crystal & symmetry & case & method & remark & result \\
\hline
hydroxylated monoclinic HfO₂ (1̄11) facet with 2.3 terminal OH and 2.3 μ-OH groups per nm² & - & C atom (bonded to H, 2 C and Hf; one of 5 alike) of intact adsorbed HfCp(NMe2)3, 0.76 nm⁻² coverage & PBEsol ΔSCF on r2SCAN+rVV10 geometries & not checked against measurements & core-level C 1s binding-energy shift (relative to C bonded to H, 2 C and Hf in gaseous HfCp(NMe2)3) 0.04 eV \\
glassy InGaZnO₄ & - & Ga atom (neighbours O at 1.78, 1.85 and 1.89 Å; nearest metal Ga at 3.00 Å; 1.9 Å from the defect) with the most spin in its sphere at an O vacancy (charge +1; the missing O was bonded to 1 In, 1 Ga and 2 Zn; nearest metals Ga at 1.9 Å, Zn at 2.2 Å, Zn at 2.3 Å, In at 2.5 Å and Zn at 3.3 Å) & r²SCAN & a learned potential made the glass; it may ionize in a larger cell; this form is never the stable one in HSE06 & net s spin on the atom (in its PAW sphere) 0.081 electrons; net p spin on the atom (in its PAW sphere) 0.089 electrons; net d spin on the atom (in its PAW sphere) 0.008 electrons \\
gas-phase ion-pair formation e⁻ + CNMe → CH2NC⁺ + H⁻ + e⁻ & - & parent molecule: methyl isocyanide & CCSD(T)//ωB97X-D3(BJ) & not checked against measurements & thermochemical threshold energy at 0 K 12.72 eV \\
CH₂CC adsorbate on W(110) & - & - & RPBE//rev-vdW-DF2 & the same calculation in rev-vdW-DF2 missed its lab check & formation energy (against CH4(g) and H2(g)) 2.91 eV \\
Al3Sc & Pm-3m & Cu migration by the vacancy mechanism, on Al's site, paired with a vacancy of Al, rich limits set by the pure elements or spontaneous vacancies, ignoring other compounds & r²SCAN & this method missed its lab check; diffusion in real samples may be far faster & activation energy of diffusion with equilibrium vacancies (Al-rich) 2.74 eV; activation energy of diffusion with equilibrium vacancies (Sc-rich) 2.08 eV \\
CHCH₂OH adsorbate on Ru(0001) & - & - & rev-vdW-DF2 & - & net Bader charge on the adsorbate -0.41 e; work function change on adsorption (one adsorbate per 1.02 nm²) -0.65 eV; highest harmonic wavenumber of the adsorbate 3492 cm-1 \\
gas-phase dissociative ionization e⁻ + SeMe(iPr) → SeMe + iPr⁺ + 2 e⁻ & - & - & CCSD(T)//ωB97X-D3(BJ) & not checked against measurements & thermochemical threshold energy at 0 K 9.97 eV \\
GaN (wurtzite), Be content 16.7% and Zr content 16.7% of cation sites & - & fully relaxed, single Ga₃₂Be₈Zr₈N₄₈ SQS, single domain & LDA & not checked against measurements & piezoelectric constant e33 2.23 C/m²; piezoelectric constant e31 -0.68 C/m²; piezoelectric constant e15 -0.25 C/m²; piezoelectric constant e31,f of a clamped film -1.68 C/m² \\
organosilicate glass (SiCOH) with one methyl group to three Si (modelled as Si30C10O55H30) & - & one H2O molecule, at one cell's bottleneck, centred 1.86 Å from the nearest atom of the undisturbed glass, closest contact H to O 1.91 Å, at the transition state & r2SCAN+rVV10 & the glass is a bond-switching model & harmonic wavenumber of the guest with the glass held still (7th highest mode) 160 cm-1; harmonic wavenumber of the guest with the glass held still (8th highest mode) 120 cm-1 \\
wurtzite gallium nitride & P6₃mc & Moᵢ center, total magnetic moment 2 μB for q = +2 and 1 μB for q = +1 & HSE06 & the carrier changes its orbital on the way; from an extrapolated curve; such barriers missed their lab check, and real ones can be far lower & classical capture barrier from the configuration-coordinate curves (electron capture at charge +2) 0.01 eV \\
amorphous Si3N4 with 4.3 NH2 and 4.3 NH per nm² & - & reaction Mo(C6H6)2 → Mo(C6H6)* + C6H6, 1.16 nm² cell, gas at 10 Pa & transition-state theory on HSE06-D3(BJ)//r2SCAN+rVV10 & not checked against measurements; its edge-sharing tetrahedra may be unusually reactive; one patch of a glass that a learned potential made; the slab has a lower form & Arrhenius activation energy of desorption of the gaseous product (250 °C) 0.48 eV; log10 of the rate constant of desorption of the gaseous product in s⁻¹ (250 °C) 10.7 \\
N + Ti system (two neutral atoms in free space) & - & lowest state identified, atoms colliding head-on, vs. initial relative kinetic energy & scalar-relativistic CCSD(T) & not checked against measurements & distance of closest approach (at 1 eV) 1.210 Å; distance of closest approach (at 3 eV) 1.166 Å; distance of closest approach (at 10 eV) 1.062 Å; distance of closest approach (at 30 eV) 0.914 Å; distance of closest approach (at 100 eV) 0.724 Å; distance of closest approach (at 300 eV) 0.543 Å \\